Simulation summary

Compound; Case; Theory; Remark; Result
SiO2 (amorphous, 4.1 surface OH per nm²); "C atom (in C2H7OSi; bonded to 3 H and Si; one of 2 alike) of the adsorbed product of the step O-SiMe2(NMe2)* + H2O → O-SiMe2(OH)* + HNMe2 (earlier: SiMe2(NMe2)2 binds at O-H and loses NMe2 as HNMe2), surface coverage 0.69 nm⁻²"; r2SCAN+rVV10; "one small patch, and a learned potential made the glass; the surface is metastable, as it has a lower form; the product may have lower forms"; "interatomic distance between bonded C and H atoms 1.09 Å; interatomic distance between bonded C and Si atoms 1.84 Å; z − z(top heavy atom of the adsorbate-free surface) 1.9 Å"
Ru(0001)-p(2×2)-O (θ = 1/4, hcp sites); "C atom (in C6H6Mo; bonded to H, 2 C and Mo; one of 6 alike) of reacted Mo(C6H6)2 (split into C6H6Mo (on O and Ru) and C6H6 (with no bond to the surface)), surface coverage 0.99 nm⁻²"; r2SCAN+rVV10; other products may be lower; "interatomic distance between bonded C and H atoms 1.08 Å; r(C-C) 1.42 Å; interatomic distance between bonded C and Mo atoms 2.30 Å; z − z(top heavy atom of the adsorbate-free surface) 2.5 Å"
pristine α-Al2O3(0001); "C atom (bonded to H, 2 C and Ru; one of 10 alike) of intact adsorbed RuCp2, surface coverage 0.73 nm⁻²"; r2SCAN+rVV10; -; "interatomic distance between bonded C and H atoms 1.08 Å; minimum C–C bond length 1.42 Å; largest bond length d(C–C) 1.43 Å; interatomic distance between bonded C and Ru atoms 2.19 Å; z − z(top heavy atom of the adsorbate-free surface) 3.9 Å"
amorphous HfO2 with 6.7 OH per nm²; C atom (bonded to H, O and 2 C) of intact adsorbed AlMe2(OiPr), coverage 0.84 per nm²; r2SCAN+rVV10; one small patch, and a learned potential made the glass; "interatomic distance between bonded C and H atoms 1.09 Å; interatomic distance between bonded C and O atoms 1.43 Å; r(C-C) 1.52 Å; z − z(top heavy atom of the adsorbate-free surface) -0.6 Å"
(111) surface of iridium with 25% of its fcc hollows occupied by oxygen in a 2×2 superstructure; "C atom (in CH3; bonded to 3 H, and to O of the surface) of reacted AlMe2(OiPr) (split into C4H10AlO (on Ir and O) and CH3 (on O)), surface coverage 0.98 nm⁻²"; r2SCAN+rVV10; other products may be lower; "interatomic distance between bonded C and H atoms 1.09 Å; interatomic distance of the C-O bond (adsorbate to substrate) 1.42 Å; z − z(top heavy atom of the adsorbate-free surface) 1.7 Å"